First-principles data

Q: What does PBEsol+DMFT at 600 K with a fixed double counting give for Mn3C2N (P-6m2) (double counting: fixed, bands: pbesol, kelvin: 600)?
A: The magnetic-ion character at the poorer band edge in DMFT, set to 0 if gapless or if a wide band determines the gap is 0.00 % and the average long-lived magnetic moment of the Mn atoms from DMFT is 0.36 μB.